A recoiling O atom in Si2N2O (sinoite structure, axes c < b < a, bonded to 2 Si, 200-atom cell at 0 K, kicked about 3° off [010], 74° from pointing at a bonded neighbour, on a line that passes 1.6 Å from the Si atom 0.4 Å ahead) was studied in r2SCAN molecular dynamics, where its peak kinetic energy of any non-PKA atom (11.9 eV recoil) equals 0.9 eV, its peak kinetic energy of any non-PKA atom (14.3 eV recoil) equals 0.9 eV, its peak kinetic energy of any non-PKA atom (17.2 eV recoil) equals 0.8 eV, its peak kinetic energy of any non-PKA atom (18.8 eV recoil) equals 1.5 eV and its peak kinetic energy of any non-PKA atom (20.6 eV recoil) equals 3.8 eV. Within r2SCAN molecular dynamics, a recoiling Sb atom in Sb2Te3 (tetradymite structure, bonded to 6 Te, 140-atom cell at 0 K, at r2SCAN+rVV10's lattice, kicked along [-1 0.39 0.61 0.14], 19° from pointing at a bonded neighbour, on a line that passes 1.0 Å from the Te atom 2.8 Å ahead) is found to have a peak kinetic energy of any non-PKA atom (6.91 eV recoil) of 4.4 eV, a peak kinetic energy of any non-PKA atom (8.29 eV recoil) of 5.3 eV, a peak kinetic energy of any non-PKA atom (9.95 eV recoil) of 6.4 eV, a peak kinetic energy of any non-PKA atom (11.9 eV recoil) of 7.7 eV, a peak kinetic energy of any non-PKA atom (14.3 eV recoil) of 9.2 eV and a peak kinetic energy of any non-PKA atom (17.2 eV recoil) of 11.1 eV. Within r2SCAN molecular dynamics, the Ga recoil in Ga1 P1 (F-43m) (bonded to 4 P, 144-atom cell at 0 K, kicked about 3° off [110], 38° from pointing at a bonded neighbour, on a line that passes 0.2 Å from the Ga atom 3.9 Å ahead) is found to have a peak kinetic energy of any non-PKA atom (6.91 eV recoil) of 1.4 eV, a peak kinetic energy of any non-PKA atom (8.29 eV recoil) of 1.6 eV, a peak kinetic energy of any non-PKA atom (9.95 eV recoil) of 2.1 eV, a peak kinetic energy of any non-PKA atom (11.9 eV recoil) of 2.2 eV, a peak kinetic energy of any non-PKA atom (13.1 eV recoil) of 2.5 eV and a peak kinetic energy of any non-PKA atom (14.3 eV recoil) of 2.6 eV. The Si recoil in N4 Si3 (β-Si3N4 structure, bonded to 4 N, 182-atom cell at 0 K, kicked about 3° off [0001], 31° from pointing at a bonded neighbour, on a line that passes 0.1 Å from the Si atom 2.9 Å ahead) was studied in r2SCAN molecular dynamics, where its peak kinetic energy of any non-PKA atom (11.9 eV recoil) equals 2.9 eV, its peak kinetic energy of any non-PKA atom (17.2 eV recoil) equals 4.2 eV, its peak kinetic energy of any non-PKA atom (20.6 eV recoil) equals 4.9 eV, its peak kinetic energy of any non-PKA atom (24.8 eV recoil) equals 5.9 eV, its peak kinetic energy of any non-PKA atom (29.7 eV recoil) equals 6.9 eV and its peak kinetic energy of any non-PKA atom (35.7 eV recoil) equals 8.2 eV.